* ScZnIn in P6₃mc: r2SCAN density of states within about 0.4 eV of the Fermi level 0.277 states/eV per atom
* BaZn₂Bi₂ in I4/mmm, phosphorus atom occupying a bismuth lattice site (P_Bi), 25% P-doped: MS-B86bl (remark: doubtful) density of states within about 0.4 eV of the Fermi level 0.284 states/eV per atom
* Ir₂NiCu₂Al₃ in Cmm2, cobalt atom occupying a nickel lattice site (Co_Ni), 1 out of 4: r2SCAN density of states within about 0.4 eV of the Fermi level 0.473 states/eV per atom, spin polarisation near the Fermi level 0.73 %, net spin moment of the cell 1.76 μB, largest spin moment on one atom 1.973 μB
* Fe9PtNi2 in P4/mmm: PBEsol density of states within about 0.4 eV of the Fermi level 1.028 states/eV per atom, spin polarisation near the Fermi level -45.82 %, largest spin moment on one atom 2.727 μB